First-principles data

Formula & Symmetry & Functional & Result \\
\hline
TlNiCo3O8 & C2/m & r2SCAN+U & elastic constant (C11) 265 GPa; elastic constant (C12) 72.7 GPa; elastic constant (C13) 40.8 GPa; elastic constant (C22) 291 GPa; elastic constant (C23) 44.1 GPa; elastic constant (C33) 146 GPa \\
Rb2WBr6 & C2/m & r2SCAN+U+rVV10 & calculated band gap 1.46 eV \\
Ir$_{6}$Ni$_{2}$Co$_{3}$ & No. 2 & r2SCAN & states at Fermi level with spin-orbit coupling 0.92 per eV per atom; cohesive energy with spin-orbit coupling 5.55 eV/atom \\
CuTlCsCl$_{6}$ & No. 5 & r2SCAN+U+rVV10 & field gradient Vzz (Cs) -6.31 ×10²¹ V/m²; field gradient's asymmetry (Cs) 0.05; quadrupole coupling size (Cs) 0.524 MHz; highest NQR line (Cs) 0.112 MHz; field gradient Vzz (Tl) -12.8 ×10²¹ V/m²; field gradient's asymmetry (Tl) 0.85 \\
Hf3Au4 & I4/mmm & r2SCAN & electrons per atom (filled shells, Hf 5d) 3.1; band centre from the Fermi level (filled shells, Hf 5d) -2.49 eV; electrons per atom (filled shells, Au 5d) 9.5; band centre from the Fermi level (filled shells, Au 5d) -5.39 eV \\
ZrGeTeSe3 & Cmc21 & r2SCAN+rVV10 & calculated band gap 0.94 eV \\
Cu$_{3}$Na$_{2}$RbP$_{2}$ & No. 166 & r2SCAN & hole mass (in the ab plane) 0.38 m_e; hole mass (along c) 1.4 m_e \\
WSrON$_{2}$ & No. 1 & r2SCAN & electrons per atom (filled shells, W 5d) 3.4; band centre from the valence band top (filled shells, W 5d) -4.54 eV; electrons per atom (filled shells, O 2p) 5.1; band centre from the valence band top (filled shells, O 2p) -3.54 eV; electrons per atom (filled shells, N 2p) 4.2; band centre from the valence band top (filled shells, N 2p) -3.04 eV \\
SnHgCu$_{2}$Te$_{2}$Se$_{2}$ & No. 42 & r2SCAN+rVV10 & interband ε2 (3 eV) 7.4; interband ε2 (5 eV) 9.2 \\
MgLi$_{2}$SbS$_{4}$ & No. 74 & r2SCAN & states at the Fermi level per eV per atom of its element (Sb 5s) 0.47; states at the Fermi level per eV per atom of its element (Sb 5p) 0.026; states at the Fermi level per eV per atom of its element (S 3p) 0.34 \\
Cs2DyCl5 & Pnma & r2SCAN+rVV10 & electron density of states mass 4.0 m_e; effective density of conduction states at 300 K 2e+20 per cm³; distance to the next conduction band 0.00 eV; hole mass 3.7 m_e; hole density of states mass 3.7 m_e; effective density of valence states at 300 K 1.8e+20 per cm³ \\
TaCrSr$_{2}$O$_{6}$ & No. 87 & r2SCAN+U & density 6.82 g/cm³ \\
C12H12CuN12 & C2/c & r2SCAN+rVV10 & electrons per atom (filled shells, H 1s) 0.7; band centre from the valence band top (filled shells, H 1s) -6.65 eV \\
Ti$_{3}$C$_{2}$P & No. 194 & r2SCAN & states at the Fermi level 0.38 per eV per atom \\
In$_{2}$RuSc$_{6}$ & No. 189 & r2SCAN & unscreened plasma energy of free electrons 2.44 eV; least unscreened plasma energy over polarisations 1.52 eV; lowest plasmon 12.89 eV; plasmonic quality −ε1/ε2 at 633 nm 0.01; sunlight absorbed by an opaque piece 48 %; daylight through a 10 nm film 37 % \\
NbVP & Pnma & r2SCAN & interband ε2 (3 eV) 18; interband ε2 (5 eV) 9.8 \\